Within HSE06, chalcopyrite-type CuPN₂ is found to have a theoretical energy gap of 3.2 eV.
Rh3Ir in Pm-3m was studied in PBEsol (remark: without LO-TO splitting), where its maximum zone-center phonon frequency (no LO-TO splitting) equals 232 cm⁻¹.
Within PET-MAD-S 1.6 (machine-learned potential), BaMgAsF in P4/nmm is found to have a volume of 23 Å^3/atom.
Within PET-OMat-S (machine-learned potential), ordered Sn₀.₄Si₀.₄Ge₀.₂ in R3m is found to have a K0 of 53 GPa.
Cd₂SrBr₆ in P-62m was studied in HSE06, where its theoretical Eg^dir equals 2.171 eV.
YRhNiB₂C in I-4m2 was studied in N12, where its volume equals 11 Å^3/atom.
Within HSE12s, CdSb2 in I4122 is found to have a min. optical phonon freq. at Γ (imag. as negative) of 39.87 cm⁻¹.
CrVO4-type InPO4 in Cmcm was studied in PBEsol, where its min. optical phonon freq. at Γ (imag. as negative) equals 79.38 cm⁻¹, its direction-averaged optical dielectric constant equals 3.255 and its zero-frequency electronic refractive index (directional average) equals 1.804. When InPO4 (Cmcm) is measured, the refractive index is 1.623 (orthorhombic, greatest principal value).